Task: estimate the r2SCAN result for Sr2CuRuO6 (Cm).
Answer: single-crystal elastic constant C46 5.5 GPa

Task: estimate the r2SCAN result for CaBi6O4(PO4)4 (P-1).
Answer: single-crystal elastic constant C11 157 GPa, single-crystal elastic constant C12 24.6 GPa, single-crystal elastic constant C13 46.9 GPa, single-crystal elastic constant C22 136 GPa, single-crystal elastic constant C23 45.6 GPa and single-crystal elastic constant C33 104 GPa

Task: estimate the r2SCAN result for TaCoRhPd (Pmmm).
Answer: single-crystal elastic constant C11 333 GPa, single-crystal elastic constant C12 191 GPa, single-crystal elastic constant C13 179 GPa, single-crystal elastic constant C22 394 GPa, single-crystal elastic constant C23 165 GPa and single-crystal elastic constant C33 334 GPa

Q: What does r2SCAN give for HoIr2 (Fd-3m)?
A: The single-crystal elastic constant C11 is 316 GPa, the single-crystal elastic constant C12 is 171 GPa and the single-crystal elastic constant C44 is 112 GPa.